Mg2PI (space group R3m)
functional: WC
me*: 0.18 m₀

SnGe3S2TeSe (space group Pm), 2 + 2 superlattice
functional: rev-vdW-DF2
me*: 0.32 m₀

InNaSe2 (space group I-42d)
functional: r2SCAN meta-GGA
me*: 0.24 m₀

Al2Ga2AsP2Sb (space group Pm)
functional: PBE+D3(BJ)
me*: 0.16 m₀